Calculated properties

When Sc6Se2Te7 [No. 12] is calculated with r²SCAN+rVV10 (remark: doubtful), the mean electron effective mass is 0.53 m_e. When an isolated sheet of AlVSe4 (+0.75% biaxial strain in its plane) is calculated with DFT-PBEsol, the energy relative to the unstrained cell is 1.082 meV/atom and the mean in-plane stress, positive in tension is 0.589 N/m.